Calculated properties

Within DFT-PBEsol, a neutral Ga-on-Cu antisite (next to 3 Ca, 3 Cu and 4 Ga) in Ca3Cu8Ga3 [P-1] (28-atom cell) is found to have a DOS within ~0.4 eV of EF of 0.411 states/eV per atom.
Within DFT (LDA), ordered Ga₀.₇₅Al₀.₂₅P₀.₅Sb₀.₅ [#156] is found to have a DOS within ~0.4 eV of EF of 0.077 states/eV per atom.